DFT results

| compound | system | functional | remark | result |
|---|---|---|---|---|
| α-cristobalite SiO$_{2}$(101) with 4.9 Q3 silanols (single Si-OH) per nm² | reaction O-H* + SiMe3(OEt) → O-SiMe2(OEt)* + CH4 (first ligand exchange), 1.63 nm² surface cell | r²SCAN+rVV10 | - | Bader charge of the reacting O atom at the transition state -1.57 e; Bader charge of the reacting H atom at the transition state 0.44 e; Bader charge of the reacting Si atom at the transition state 3.05 e; Bader charge of the reacting C atom at the transition state -0.64 e |
| amorphous Ta$_{2}$O$_{5}$ with 4.7×10¹⁴ OH/cm² | reaction O-[C5H13O2Si]* + Hf(NMe2)4 → O-Hf(NMe2)3* + [C5H13O2Si]NMe2 (Hf(NMe2)4 = tetrakis(dimethylamido)hafnium) at a full inhibitor layer of trimethoxy(propyl)silane (bound by Si(nPr)(OMe)3 + H* → SiC5H13O2* + CH4O; 1.6 per nm²), 1.27 nm² supercell | r²SCAN+rVV10 | an unconfirmed saddle; one patch of a glass that a learned potential made; the slab has a lower form | Bader charge of the reacting O atom at the transition state -1.31 e; Bader charge of the reacting Si atom at the transition state 3.13 e; Bader charge of the reacting Hf atom at the transition state 2.49 e; Bader charge of the reacting N atom at the transition state -1.49 e |
| amorphous TiO$_{2}$ with 4.1×10¹⁴ OH/cm² | reaction O-H* + MoCl5 → O-MoCl4* + HCl at a full inhibitor layer of acetylacetone (enol) (bound by Hacac + OH* → C5H7O2* + H2O; 2.0 per nm²), 1.46 nm² supercell | r²SCAN+rVV10 | one patch of a glass that a learned potential made | Bader charge of the reacting O atom at the transition state -1.07 e; Bader charge of the reacting H atom at the transition state 0.50 e; Bader charge of the reacting Mo atom at the transition state 2.21 e; Bader charge of the reacting Cl atom at the transition state -0.52 e |
| amorphous Al2O3 with 7.2 OH per nm² | reaction O-H* + MoO2Cl2 → O-MoO2Cl* + HCl at a full inhibitor layer of dichlorodimethylsilane (bound by SiMe2Cl2 + H* → SiC2H6Cl* + HCl; 3.6 per nm²), less one molecule per cell,, 1.11 nm² cell | r²SCAN+rVV10 | one patch of a glass that a learned potential made; the slab has a lower form | Bader charge of the reacting O atom at the transition state -1.35 e; Bader charge of the reacting H atom at the transition state 0.46 e; Bader charge of the reacting Mo atom at the transition state 2.60 e; Bader charge of the reacting Cl atom at the transition state -0.49 e |